Computed values

Within DFT (LDA), ScPb in Cmcm is found to have a lowest optical phonon at the zone centre (negative if imaginary) of 43.00 cm⁻¹.